First-principles data

formula, space group, theory, formation energy from the elements [eV/atom]
RhPt2Sn, P4/mmm, PET-OMat-S (machine-learned potential), -0.4
SnPbSeTe, C2, PBEsol, -0.4
Ca3NP, P63/mmc, HSE06, -0.9
Ni2Sn, Pmmn, PET-OMat-S (machine-learned potential), -0.1
CGe2Si5, R3m, optPBE-vdW, 0.3
CaInAlCl6, P312, LDA, -1.9
MgTiTeO6, P312, r²SCAN+D3(BJ), -2.3
Nb3C, Immm, r²SCAN+rVV10, -0.3
NaMg2AlS4, I-42m, PET-MAD-S 1.6 (machine-learned potential), -1.5
Al2PNbO8, Cmmm, RPA@r²SCAN, -2.7
Mg2GeS4, I-42m, r²SCAN+rVV10, -1.2
Ca3PBr3, Pm-3m, SCAN+rVV10, -2.1